DFT results

Within r2SCAN, an O atom (bonded to 2 Ga and 1 Zn; 3.47 Å from the defect) at an O vacancy with one H 2.2 Å away (charge -1; as H on metal; the missing O was bonded to 2 In and 1 Ga; the metals nearest to the vacant site are In at 1.4 Å, In at 1.9 Å, Ga at 2.9 Å, Zn at 3.0 Å and Ga at 3.1 Å) in InGaZnO4 in a low-density amorphous state at 5.53 g/cm³ (remark: not checked against measurements; a learned potential made the glass; it may ionize in a larger cell; metals trap two of the electrons, and in HSE06 such forms are almost never as stable as charge +1; without the cell's charged background, about 0.2 eV higher per unit of positive charge; with the core hole its sign may differ) is found to have an initial-state O 1s core-level binding energy shift relative to the O average in the defect-free film of -0.31 eV and a defect-induced initial-state shift in the O 1s binding energy of the same atom of 0.18 eV.